Simulation summary

DFT (r2SCAN) predicts that Ni5Sn7 in I4mm has a hyperbolic bandwidth of 0.00 eV and an average imaginary part of the interband relative permittivity (800–2500 nm) of 49.
DFT (r2SCAN) gives La5AuAl19 in I4mm a hyperbolic bandwidth of 0.00 eV and an average imaginary part of the interband relative permittivity (800–2500 nm) of 48.
DFT (r2SCAN) gives Sr₂Ni₄BiSb₃ in #115 a hyperbolic bandwidth of 0.00 eV and an average imaginary part of the interband relative permittivity (800–2500 nm) of 29.
DFT (r2SCAN) gives Pd₈TeSe₂ in #12 a hyperbolic bandwidth of 0.00 eV and an average imaginary part of the interband relative permittivity (800–2500 nm) of 40.
DFT (r2SCAN) gives Mg₅Ni₆Si in #71 a hyperbolic bandwidth of 0.00 eV and an average imaginary part of the interband relative permittivity (800–2500 nm) of 22.
DFT (r2SCAN) gives ordered In₀.₇₅Al₀.₂₅ in #166 a hyperbolic bandwidth of 0.00 eV and an average imaginary part of the interband relative permittivity (800–2500 nm) of 85.
DFT (r2SCAN) predicts that Y₄Ir₄Ga in #12 has a hyperbolic bandwidth of 0.00 eV and an average imaginary part of the interband relative permittivity (800–2500 nm) of 36.
DFT (r2SCAN) gives BaAu₅In in #166 a hyperbolic bandwidth of 0.00 eV and an average imaginary part of the interband relative permittivity (800–2500 nm) of 56.